Simulation summary

With DFT-HSE06, we obtain for AlPt5 [Cmmm] a calculated band-gap energy of 0.00 eV. Calculations on Ni2Co2RuSi10 [R3m] (-2.4% isotropic strain within the (0001) plane) with DFT-r2SCAN yield a calculated band-gap energy of 0.00 eV. With DFT-PBEsol, we obtain for GaCo3 [Pm-3m] (-1% isotropic strain within the (001) plane) a calculated band-gap energy of 0.00 eV. With DFT-r2SCAN, we obtain for Y4BiSb3 [Cmmm] a calculated band-gap energy of 0.00 eV. With DFT-HSE06, we obtain for Zn3Cd3SSe5 [Cm] a calculated band-gap energy of 1.96 eV. With DFT-r2SCAN, we obtain for Zn5CdSSe5 [P3m1] (-1.6% strain applied along the [11-20] axis) a calculated band-gap energy of 1.73 eV. With HSE12s, we obtain for Si2Te [Cmcm] a calculated band-gap energy of 0.00 eV. With DFT-PBEsol, we obtain for NbSn3N [Pm-3m] a calculated band-gap energy of 0.00 eV.